Calculated properties

compound & space group & system & method & strain at the best simple match to TiN(111) [%] & strain at the best match to TiN(111) that keeps its symmetry [%] & strain at the best simple match to TiN(111) that keeps its symmetry [%] & smallest cell that fits TiN(111) within 2% [Å²] \\
\hline
GaO(OH) & R3m, #160 & substrate: TiN(111) & r2SCAN+rVV10 & 0.3 & 0.3 & 0.3 & 8.00 \\
γ-MoC & P-6m2, #187 & substrate: TiN(111) & r2SCAN & 2.8 & 2.8 & 2.8 & 93 \\